PET-OMat-S (machine-learned potential) run on CoIn4 [Im-3m] finished: cell volume per atom = 23.4 Å3/atom
TPSSh run on Mg2Ge3ZnO6 [Pm] finished: calculated lowest direct bandgap = 2.490 eV, median energy of optical transitions = 7.031 eV
WC run on CdSSbSc [R3m] (remark: doubtful: the gap is so narrow that the bands may be inverted) finished: effective mass of electrons = 0.21 mₑ
PET-OMat-S (machine-learned potential) run on CoFe5Pd6 [Immm] finished: Voigt–Reuss–Hill shear modulus = 73.09 GPa, Young's modulus (Voigt–Reuss–Hill average) = 187.6 GPa, Poisson's ratio (Hill) = 0.284, polycrystalline longitudinal sound velocity = 4.955 km/s, transverse wave speed cT in a polycrystalline solid = 2.723 km/s, Debye temperature from elastic wave velocities = 377.6 K